Computed values

Formula; Space group; System; Method; Result
NbNiAl; F-43m, no. 216; (110)-oriented surface, spin polarization neglected; r²SCAN; surface energy σ 2.6 J/m^2
SrTa18Mo16As4; P4/mmm, no. 123; spin polarization neglected; r2SCAN+rVV10; volume per atom 18 Å³ per atom
Mg24PN15; R-3, no. 148; (40-41)-oriented surface; r²SCAN; ionisation energy 3.5 eV
SrCu2Si; P63/mmc, no. 194; (0001)-oriented surface; r²SCAN; surface energy σ 0.9 J/m^2